PBEsol on HSE06 geometries run on diamond cubic Si (space group Fd-3m), interstitial Tc, charge 0, spin 1/2, about D2d symmetry, nucleus: Tc with 10 Si at 2.43 to 2.74 Å, part of the defect and with the most spin (remark: transition-metal guests' couplings missed their lab check; not a gapped ground state in this method; sensitive to the k-mesh; the orbital term is left out, and may be large) finished: isotropic ⁹⁹Tc hyperfine coupling a = -62.2 MHz, axial ⁹⁹Tc hyperfine coupling b (A∥ = a + 2b) = -16.2 MHz